Simulation summary

Crystal	System	Theory	Remark	Domain-wall energy per unit length (negative when stripes are favoured) [meV/Å]	Ratio of the peak polar displacement between domain walls to that of the monodomain layer
an uncharged 180° domain wall in an SnS-type monolayer of GeSe	at +2% strain along the armchair axis with the other axis held, started between two rows, two walls per 6 cells	PBEsol	not checked against measurements; the wall may be at a saddle, and functionals differ widely	40.78	0.56